First-principles data

r2SCAN+rVV10 predicts that ZnIn<sub>3</sub>AsTe<sub>4</sub> in No. 1 has an energy above hull of 1 meV/atom, a cohesive energy of 2.97 eV/atom, a density of 5.70 g/cm³ and a formation energy with spin-orbit coupling of -0.442 eV/atom.